Computed values

compound; system; method; remark; result
EtOH adsorbed on bare amorphous HfO2; adsorbed as the whole molecule, 0.84 per square nanometre; r2SCAN+rVV10; "one small patch, and a learned potential made the glass; at best metastable, as a reacted form is lower in r2SCAN+rVV10"; "length of the shortest adsorbate-to-surface O-Hf bond 2.14 Å; shortest H···acceptor distance in an O-H···O hydrogen bond from the adsorbate 1.38 Å; largest O-H bond length change upon adsorption 0.121 Å; largest C-O bond length change upon adsorption 0.019 Å"
COOH adsorbed on Hf/N-terminated HfN(100); -; rev-vdW-DF2; -; "d(O_ads–Hf_surf), shortest 2.24 Å; d(C_ads–Hf_surf), shortest 2.39 Å; longest O-C bond length in the adsorbate 1.35 Å; intramolecular O–H bond length of the adsorbed species 0.99 Å"